formula & space group & case & theory & Seebeck coefficient (1e+18 cm⁻³ doping, 300 K) [μV/K] & Seebeck coefficient (1e+19 cm⁻³ doping, 300 K) [μV/K] & Seebeck coefficient (1e+20 cm⁻³ doping, 300 K) [μV/K] & Seebeck coefficient (1e+21 cm⁻³ doping, 300 K) [μV/K] \\
\hline
BeMgTe2 & P-4m2, no. 115 & mobile electrons & r2SCAN + SOC & -524 & -330 & -153 & -41 \\
RuAsTe & P21/c, no. 14 & mobile electrons & HSE06 + SOC & -537 & -344 & -187 & -82 \\